DFT results

edgarbaileyite (Hg6Si2O7), 300 K by r2SCAN meta-GGA -> heat-carrier mean free path (median) 13 nm, median heat-carrier speed 1.5 km/s, thermal-conductivity-weighted median phonon lifetime 9.0 ps
La2NiTiO6 [P21/c], at 300 K by r2SCAN+U -> heat-carrier mean free path (median) 74 nm, median heat-carrier speed 3.2 km/s, thermal-conductivity-weighted median phonon lifetime 15 ps